Computed values

Ga₄ZnTi₃ [Pmna, No. 53] by r2SCAN meta-GGA → 4p-projected electron count per Ga site in the occupied bands 2.5, normalized first moment of the occupied Ga 4p projected density of states about EF -3.57 eV
C₂H₁₄N₂Nd₂O₁₆S₄ [P2₁/c, No. 14] by r²SCAN+rVV10 → 2p-projected electron count per C site in the occupied bands 2.9, occupied C 2p band center relative to the valence band maximum -5.51 eV, 3p-projected electron count per S site in the occupied bands 1.6, occupied S 3p band center relative to the valence band maximum -5.54 eV, 2p-projected electron count per O site in the occupied bands 4.9, occupied O 2p band center relative to the valence band maximum -3.19 eV
Nd4Ni3O8 [I4/mmm] by r²SCAN+U → 5d-projected electron count per Nd site in the occupied bands 1.3, occupied Nd 5d band center relative to the valence band maximum -3.78 eV, 3d-projected electron count per Ni site in the occupied bands 8.5, occupied Ni 3d band center relative to the valence band maximum -2.57 eV, 2p-projected electron count per O site in the occupied bands 5.0, occupied O 2p band center relative to the valence band maximum -3.44 eV
Pd₃IrSr₂Sb₄ [P4̄m2, No. 115] by r2SCAN meta-GGA → 5d-projected electron count per Ir site in the occupied bands 8.3, normalized first moment of the occupied Ir 5d projected density of states about EF -2.51 eV, 4d-projected electron count per Pd site in the occupied bands 9.4, normalized first moment of the occupied Pd 4d projected density of states about EF -3.44 eV, 5s-projected electron count per Sb site in the occupied bands 1.7, normalized first moment of the occupied Sb 5s projected density of states about EF -9.86 eV
CuSr [Pnma, No. 62] by r2SCAN meta-GGA → 3d-projected electron count per Cu site in the occupied bands 9.9, normalized first moment of the occupied Cu 3d projected density of states about EF -2.89 eV
C₃H₃O₃N₂Br [P2₁/m, No. 11] by r²SCAN+rVV10 → 2p-projected electron count per C site in the occupied bands 2.5, occupied C 2p band center relative to the valence band maximum -5.68 eV, 1s-projected electron count per H site in the occupied bands 0.7, occupied H 1s band center relative to the valence band maximum -5.22 eV, 2p-projected electron count per O site in the occupied bands 4.2, occupied O 2p band center relative to the valence band maximum -4.74 eV
Ni₂CoV [I4̄m2, No. 119] by r2SCAN meta-GGA → 3d-projected electron count per V site in the occupied bands 4.0, normalized first moment of the occupied V 3d projected density of states about EF -2.49 eV, 3d-projected electron count per Co site in the occupied bands 7.8, normalized first moment of the occupied Co 3d projected density of states about EF -2.51 eV, 3d-projected electron count per Ni site in the occupied bands 8.8, normalized first moment of the occupied Ni 3d projected density of states about EF -2.29 eV
GaPt₇ [Fm3̄m, No. 225] by r2SCAN meta-GGA → 5d-projected electron count per Pt site in the occupied bands 8.9, normalized first moment of the occupied Pt 5d projected density of states about EF -3.48 eV, 4s-projected electron count per Ga site in the occupied bands 1.3, normalized first moment of the occupied Ga 4s projected density of states about EF -7.06 eV, 4p-projected electron count per Ga site in the occupied bands 2.2, normalized first moment of the occupied Ga 4p projected density of states about EF -5.01 eV
MgRb₂Br₄ [P2₁/m, No. 11] by r²SCAN+rVV10 → 4p-projected electron count per Rb site in the occupied bands 6.0, occupied Rb 4p band center relative to the valence band maximum -9.08 eV, 4p-projected electron count per Br site in the occupied bands 5.7, occupied Br 4p band center relative to the valence band maximum -1.00 eV
Sc₄BiN₃ [P6₃/mmc, No. 194] by r2SCAN meta-GGA → 6s-projected electron count per Bi site in the occupied bands 1.7, normalized first moment of the occupied Bi 6s projected density of states about EF -12.00 eV, 6p-projected electron count per Bi site in the occupied bands 3.4, normalized first moment of the occupied Bi 6p projected density of states about EF -3.83 eV, 3d-projected electron count per Sc site in the occupied bands 1.6, normalized first moment of the occupied Sc 3d projected density of states about EF -3.54 eV
Hg₃Cs₂S₄ [Ibam, No. 72] by r²SCAN+rVV10 → 5p-projected electron count per Cs site in the occupied bands 6.0, occupied Cs 5p band center relative to the valence band maximum -7.83 eV, 5d-projected electron count per Hg site in the occupied bands 9.9, occupied Hg 5d band center relative to the valence band maximum -6.12 eV, 3p-projected electron count per S site in the occupied bands 5.1, occupied S 3p band center relative to the valence band maximum -1.57 eV
Heusler SnTiFe₂ [Fm3̄m, No. 225] by r2SCAN meta-GGA → 3d-projected electron count per Fe site in the occupied bands 6.9, normalized first moment of the occupied Fe 3d projected density of states about EF -1.97 eV, 3d-projected electron count per Ti site in the occupied bands 3.0, normalized first moment of the occupied Ti 3d projected density of states about EF -1.65 eV, 5s-projected electron count per Sn site in the occupied bands 1.3, normalized first moment of the occupied Sn 5s projected density of states about EF -8.69 eV
silicon dioxide [P2₁2₁2₁, No. 19] by r2SCAN meta-GGA → 3p-projected electron count per Si site in the occupied bands 0.9, occupied Si 3p band center relative to the valence band maximum -4.60 eV, 2p-projected electron count per O site in the occupied bands 5.2, occupied O 2p band center relative to the valence band maximum -2.71 eV
CePd2Al3 [P6/mmm] by r2SCAN meta-GGA → 5d-projected electron count per Ce site in the occupied bands 2.3, normalized first moment of the occupied Ce 5d projected density of states about EF -2.19 eV, 4f-projected electron count per Ce site in the occupied bands 1.1, normalized first moment of the occupied Ce 4f projected density of states about EF -0.35 eV, 4d-projected electron count per Pd site in the occupied bands 9.3, normalized first moment of the occupied Pd 4d projected density of states about EF -3.64 eV
MgPtB₂O₆ [R3̄, No. 148] by r2SCAN meta-GGA → 5d-projected electron count per Pt site in the occupied bands 7.7, occupied Pt 5d band center relative to the valence band maximum -3.45 eV, 2p-projected electron count per B site in the occupied bands 1.0, occupied B 2p band center relative to the valence band maximum -5.49 eV, 2p-projected electron count per O site in the occupied bands 5.0, occupied O 2p band center relative to the valence band maximum -3.95 eV
CuOsCl6 [C2/m] by r²SCAN+U+rVV10 → 3d-projected electron count per Cu site in the occupied bands 9.3, occupied Cu 3d band center relative to the valence band maximum -4.53 eV, 5d-projected electron count per Os site in the occupied bands 6.1, occupied Os 5d band center relative to the valence band maximum -3.10 eV, 3p-projected electron count per Cl site in the occupied bands 5.3, occupied Cl 3p band center relative to the valence band maximum -3.27 eV
C₁₈H₁₄AuCl₂PSe [P1̄, No. 2] by r²SCAN+rVV10 → 5d-projected electron count per Au site in the occupied bands 9.1, occupied Au 5d band center relative to the valence band maximum -3.68 eV, 2p-projected electron count per C site in the occupied bands 3.1, 3p-projected electron count per P site in the occupied bands 2.7, 1s-projected electron count per H site in the occupied bands 0.7, occupied H 1s band center relative to the valence band maximum -5.47 eV
Hg₂Tl₂Se₂S [P1̄, No. 2] by r²SCAN+rVV10 → 6s-projected electron count per Tl site in the occupied bands 1.9, occupied Tl 6s band center relative to the valence band maximum -4.45 eV, 6p-projected electron count per Tl site in the occupied bands 1.1, 5d-projected electron count per Hg site in the occupied bands 9.9, occupied Hg 5d band center relative to the valence band maximum -6.79 eV, 4p-projected electron count per Se site in the occupied bands 4.8
caesium gadolinium sulfate [P3̄, No. 147] by r2SCAN meta-GGA → 5p-projected electron count per Cs site in the occupied bands 6.0, occupied Cs 5p band center relative to the valence band maximum -5.30 eV, 5d-projected electron count per Gd site in the occupied bands 1.1, occupied Gd 5d band center relative to the valence band maximum -4.02 eV, 4f-projected electron count per Gd site in the occupied bands 7.1, occupied Gd 4f band center relative to the valence band maximum -2.30 eV
In₂MnK₂O₆ [C2/m, No. 12] by r²SCAN+U → 3p-projected electron count per K site in the occupied bands 5.9, occupied K 3p band center relative to the valence band maximum -12.18 eV, 3d-projected electron count per Mn site in the occupied bands 4.8, occupied Mn 3d band center relative to the valence band maximum -3.44 eV, 5s-projected electron count per In site in the occupied bands 0.6, occupied In 5s band center relative to the valence band maximum -4.33 eV
CaNiAl3 [P21/m] by r2SCAN meta-GGA → 3d-projected electron count per Ni site in the occupied bands 9.0, normalized first moment of the occupied Ni 3d projected density of states about EF -2.32 eV, 3p-projected electron count per Al site in the occupied bands 2.4, normalized first moment of the occupied Al 3p projected density of states about EF -3.14 eV
NiLiRb₅Si₂O₈ [C2/c, No. 15] by r²SCAN+U → 4p-projected electron count per Rb site in the occupied bands 6.0, occupied Rb 4p band center relative to the valence band maximum -10.19 eV, 3d-projected electron count per Ni site in the occupied bands 8.5, occupied Ni 3d band center relative to the valence band maximum -1.17 eV, 3p-projected electron count per Si site in the occupied bands 0.9, occupied Si 3p band center relative to the valence band maximum -4.02 eV
Cr₂Sr₃O₆ [I4/mmm, No. 139] by r²SCAN+U → 3d-projected electron count per Cr site in the occupied bands 4.2, normalized first moment of the occupied Cr 3d projected density of states about EF -2.85 eV, 2p-projected electron count per O site in the occupied bands 5.2, normalized first moment of the occupied O 2p projected density of states about EF -3.52 eV
Co₅Sc₂SiB₂ [P4/mbm, No. 127] by r2SCAN meta-GGA → 3d-projected electron count per Sc site in the occupied bands 2.0, normalized first moment of the occupied Sc 3d projected density of states about EF -2.73 eV, 3d-projected electron count per Co site in the occupied bands 7.9, normalized first moment of the occupied Co 3d projected density of states about EF -2.21 eV, 3p-projected electron count per Si site in the occupied bands 3.0, normalized first moment of the occupied Si 3p projected density of states about EF -4.35 eV